Calculated properties

- NaInTe$_2$ in R-3m: r²SCAN+rVV10 mass per unit volume 5.49 g cm⁻³, signed distance to the hull of all other phases (positive above) 33 meV atom⁻¹, cohesive energy E$_c$ 2.89 eV atom⁻¹
- In$_{32}$GeBi$_{30}$Te in Pmm2: r²SCAN+rVV10 mass per unit volume 8.67 g cm⁻³, signed distance to the hull of all other phases (positive above) 27 meV atom⁻¹, cohesive energy E$_c$ 2.64 eV atom⁻¹, N(E$_F$) 0.23 per eV per atom
- CaHf15O31 in P1: r2SCAN mass per unit volume 9.43 g cm⁻³, signed distance to the hull of all other phases (positive above) 65 meV atom⁻¹, cohesive energy E$_c$ 7.67 eV atom⁻¹
- In$_2$AlN$_3$ in Cc: r²SCAN+rVV10 mass per unit volume 6.11 g cm⁻³, signed distance to the hull of all other phases (positive above) 39 meV atom⁻¹, cohesive energy E$_c$ 4.53 eV atom⁻¹
- Ni40IrTe32 in Pm: r2SCAN mass per unit volume 7.89 g cm⁻³, signed distance to the hull of all other phases (positive above) 17 meV atom⁻¹, cohesive energy E$_c$ 3.80 eV atom⁻¹, N(E$_F$) 0.61 per eV per atom
- Zr2N in I41/amd: r2SCAN mass per unit volume 6.62 g cm⁻³, signed distance to the hull of all other phases (positive above) 5 meV atom⁻¹, cohesive energy E$_c$ 6.76 eV atom⁻¹, N(E$_F$) 0.41 per eV per atom
- ordered Zr$_{0.5}$Ti$_{0.5}$Se$_2$ in P2/m: rev-vdW-DF2 mass per unit volume 5.41 g cm⁻³, signed distance to the hull of all other phases (positive above) 19 meV atom⁻¹, N(E$_F$) 0.19 per eV per atom
- Ni$_5$AlGe in P4/mmm: r2SCAN mass per unit volume 7.85 g cm⁻³, signed distance to the hull of all other phases (positive above) 65 meV atom⁻¹, cohesive energy E$_c$ 4.69 eV atom⁻¹, N(E$_F$) 0.62 per eV per atom